Compound, Symmetry, System, Theory, Remark, Result
the reaction SiBr* + H* → HBr* + Si* on Si/Ti-terminated C54-TiSi2(131) (axes a < b < c), -, -, harmonic transition-state theory on rev-vdW-DF2, this method missed its lab check on barriers; a lower minimum lies just before the saddle; the saddle is mainly another motion than the bond's breaking, "log10 of the forward rate constant in s⁻¹ (200 °C, per site at unit coverages) 5.8; log10 of the forward rate constant in s⁻¹ (300 °C, per site at unit coverages) 7.3; log10 of the forward rate constant in s⁻¹ (400 °C, per site at unit coverages) 8.3"
the Σ75 (7-51)[11-2] symmetric tilt grain boundary in fcc Cu, -, -, r2SCAN, not checked against measurements, work of separation 3.10 J/m²
amorphous InGaZnO4 of low density (5.53 g/cm³), -, "In atom (with a share of the trapped electrons; neighbours O at 2.07, 2.19 and 2.23 Å; nearest metal In at 2.93 Å; 2.23 Å from the defect) at an O vacancy holding one H (charge -1; as H on metal; the missing O was bonded to 3 In and 1 Ga; nearest metals Ga at 2.0 Å, In at 2.2 Å, In at 2.3 Å, In at 2.7 Å and In at 3.0 Å)", r2SCAN, "a learned potential made the glass; metals trap two of the electrons, and in HSE06 such forms are almost never as stable as charge +1", gain of s electrons in the atom's sphere (relative to the same atom without the defect) 0.17
polar orthorhombic (Pca21) Hf0.5Zr0.5O2 with Co on 6.25% of the cation sites and compensating vacancies on 3.12% of the O sites, -, "unstressed, disorder represented by a single Hf15Zr15Co2O62 quasirandom cell", PBEsol, not checked against measurements, lattice constant a 5.218 Å; lattice constant b 5.033 Å; lattice constant c 5.069 Å
amorphous In-Ga-Zn oxide (In:Ga:Zn = 2:2:1), -, "O atom (bonded to 2 In and 1 Ga; 3.12 Å from the defect) at interstitial H (charge +1; as a hydroxyl; nearest metals Zn at 2.4 Å, Zn at 2.4 Å, In at 2.7 Å, In at 3.4 Å and Ga at 3.5 Å)", LAK on r2SCAN geometries, such values missed their lab check; a learned potential made the glass, quadrupole coupling C_Q of ¹⁷O 3.71 MHz
Y-substituted wurtzite Al0.75Sc0.25N (16.7% cation-site substitution), -, "(0001) thin film under +2% biaxial strain, one quasirandom Al28Sc12Y8N48 supercell", r2SCAN+rVV10, -, mean Bader charge of Al 2.48 e; mean Bader charge of Y 1.98 e; mean Bader charge of Sc 1.89 e; mean Bader charge of N -2.25 e
monoclinic HfO2, P21/c, "F_{O}–H_{i} center, charge +1, spin 1/2, on the O site with 3 Hf at a mean 2.08 Å, about C1 symmetry, nucleus: Hf with 7 O at 2.03 to 2.29 Å, 3.53 Å from the atom with the most spin", r2SCAN on HSE06 geometries, this charge is never the stable one, net spin on the atom (in its Voronoi cell) 0.015 electrons
substitutional fluorine impurity (F_O) in an amorphous oxide of In and Zn in the atomic ratio 5:1, -, "net charge +1, threefold-coordinated fluoride, F–In distances 2.22, 2.29, 2.34 Å", r2SCAN, a learned potential made the glass, "highest harmonic wavenumber of the defect's atoms, with the host held 342 cm-1; Bader charge of that F -0.81 e"
N on S's site beside a vacancy of S across the layer in free-standing monolayer 2H-WS2, -, -, dielectric-dependent range-separated hybrid r2SCAN, such values missed their lab check, transition level above valence band (+1/0) 1.10 eV; transition level below conduction band (+1/0) 1.83 eV; transition level relative to the vacuum level (+1/0) -5.34 eV; transition level above valence band (0/-1) 1.96 eV; transition level below conduction band (0/-1) 0.97 eV; transition level relative to the vacuum level (0/-1) -4.47 eV
β-N4Si3, P63/m, "substitutional vanadium on the Si site, charge state -1, 2 unpaired electrons, free-carrier scattering neglected, directionally averaged", r2SCAN + T-matrix and Boltzmann transport, this method missed its lab check on dopants that give free carriers; the defect's scattering is probably a little low; leaves out scattering by the defect's spin or reorientation; this method makes the pure crystal's conductivity far too high; a defect's relative effect may be much too large, threshold defect concentration (lowering the lattice thermal conductivity at 300 K by 10%) 3.9e+18 cm⁻³; threshold defect concentration (lowering the lattice thermal conductivity at 300 K by 50%) 5.9e+19 cm⁻³
Si, -, "Ni_{Si}, charge -2, spin 1, about C3v symmetry, nucleus: Si with 4 Si at 2.33 to 2.36 Å, 3.75 Å from the atom with the most spin, mean of 3 alike", HSE06, the isotropic part lacks core polarization, isotropic ²⁹Si hyperfine coupling a -10.4 MHz; axial ²⁹Si hyperfine coupling b (A∥ = a + 2b) -1.45 MHz
TiRuP, P-62m, r2SCAN structure, LAK + Boltzmann transport with a constant mean free path, the same calculation in r2SCAN missed its lab check; a component's sign depends on the scattering that is assumed; so anisotropic that a polycrystal's value can lie far from the mean, ordinary weak-field Hall coefficient at 295 K (negative if electron-like) (field along a) 0.415 ×10⁻¹⁰ m³/C; ordinary weak-field Hall coefficient at 295 K (negative if electron-like) (field along c) 10.7 ×10⁻¹⁰ m³/C; ordinary weak-field Hall coefficient at 295 K (negative if electron-like) (averaged over directions) 3.83 ×10⁻¹⁰ m³/C
BaSn3, P63/mmc, r2SCAN-relaxed structure, PBEsol, -, mean Fermi velocity 9.37 ×10⁵ m/s
elementary step Mo(NH2)Cl3* + H* → Mo(NH2)Cl2* + HCl* on β-Mo2N(001) with mixed Mo/N termination, -, -, rev-vdW-DF2, this method puts whole depositions too far uphill, reaction energy (each species adsorbed separately) 2.15 eV
the gas-phase reaction PH2(tBu) + NH3 → PH2(NH2) + isobutane, -, -, PBE0-D3(BJ), -, magnitude of the transition state's imaginary frequency 644 cm-1; N-H distance in the transition state (breaking bond) 1.090 Å; P-C distance in the transition state (breaking bond) 2.484 Å; C-H distance in the transition state (forming bond) 1.751 Å; P-N distance in the transition state (forming bond) 1.867 Å
substitutional Pd on the Pt site in freestanding 1T-PtS2 monolayer, -, -, r2SCAN+rVV10, "a lower bound, as the guest's own compounds aren't counted; not checked against measurements", "formation energy when neutral (Pt-rich, with Pd from fcc Pd) 0.60 eV; formation energy when neutral (S-rich, with Pd from fcc Pd) -0.50 eV"
amorphous indium gallium oxide with an atomic In:Ga ratio of 1:1, -, "O atom (bonded to 2 In and 1 Ga; 3.46 Å from the defect) at interstitial H (charge -1; as H on metal; nearest metals Ga at 1.6 Å, In at 1.8 Å, Ga at 3.3 Å, In at 3.3 Å and In at 3.5 Å)", HSE06 on r2SCAN geometries, such values missed their lab check; a learned potential made the glass; usually not the lowest form at this charge; includes a lasting rearrangement of the glass, quadrupole coupling C_Q of ¹⁷O 5.36 MHz
gas-phase reaction AlCl2(NH2) → AlCl(NH2) + Cl, -, -, PBE0-D3(BJ), not checked against measurements, bond dissociation enthalpy at 298 K 482.8 kJ/mol; reaction entropy at 298 K and 1 bar 139 J/(mol K)
"Y,Ta-codoped polar orthorhombic ZrO2 (Pca2₁) with 3.12% Y and 3.12% Ta on the cation sites", -, "unstressed, disorder represented by a single Zr30YTaO64 quasirandom cell", r2SCAN+rVV10, not checked against measurements, Hill bulk modulus 208 GPa; Hill shear modulus 108 GPa
bare (110) face of molybdenum, -, "reaction [C4H9S]* + MoCl5 → Cl* + [C4H9S]MoCl4* at a full inhibitor layer of butanethiol (bound by BuSH → C4H9S* + ½ H2; 5.9 per nm²), less one molecule per cell,, simulation cell cross-section 1.54 nm²", r2SCAN+rVV10, -, Bader charge of the reacting S atom at the transition state -0.62 e; Bader charge of the reacting Cl atom at the transition state -0.64 e
gas-phase dissociative ionization e⁻ + AlH(NMe2) → Al(NMe2) + H⁺ + 2 e⁻, -, -, r2SCAN-D4//ωB97X-D3(BJ), not checked against measurements, thermochemical threshold energy at 0 K 15.60 eV
gaseous AlClBr, -, name: bromochloroaluminium, ωB97M-V//ωB97X-D3(BJ), -, adiabatic ionization energy 7.61 eV
"amorphous SiOCN (hydrogen content 11 at.%, cell composition Si40O40N18C10H14)", -, "one HF molecule, at the saddle point of the hop through one cell's limiting aperture, centered 2.16 Å from the closest atom of the undeformed glass, nearest contact H–N 2.16 Å", r2SCAN+rVV10, "the glass is a bond-switching model; for the intact gas, which may also react with the glass; the gas only turns or shifts at the saddle", Bader charge of the molecule -0.04 e; bond length in the molecule 0.941 Å; largest displacement of an atom of the glass 0.16 Å; strain energy of the glass 0.10 eV
a-Al2O3 with a surface OH coverage of 7.2 per nm², -, "reaction CoCp(CO)2 → Co(CO)2* + C5H5* (CoCp(CO)2 = dicarbonyl(cyclopentadienyl)cobalt), 1.11 nm² supercell, gas pressure 10 Pa", transition-state theory on optB88-vdW//r2SCAN+rVV10, "r2SCAN+rVV10 missed its lab check on sticking probabilities; a higher saddle may lie on the way; includes a surface proton's move; one patch of a glass that a learned potential made; other bonds change too; the product can fall back, so it assumes a further step that takes 1 s; the product is barely a minimum; the saddle covers only part of the step; the slab has a lower form; with estimated vibrations", "log10 of the net rate per site in s⁻¹, ignoring competing reactions (150 °C) -28.4; log10 of the net rate per site in s⁻¹, ignoring competing reactions (250 °C) -25.7; log10 of the net rate per site in s⁻¹, ignoring competing reactions (350 °C) -23.8; log10 of the net rate per site in s⁻¹, ignoring competing reactions (450 °C) -22.5"